Formula  Case  Theory  Remark  Bader charge of Hf (ground state) [e]  Bader charge of Hf (with the core hole, counting its charge) [e]
clean monoclinic HfO2(001) slab  surface Hf atom (bonded to 6 O, and to S of the adsorbate; 1.0 Å below the adsorbate-free surface's top heavy atom) beside reacted EtSH (split into C2H5S (on Hf) and H (on O)), coverage 0.95 per nm²  r2SCAN on r2SCAN+rVV10 geometries  the surface is metastable, as it has a lower form; other products may be lower  2.56  2.64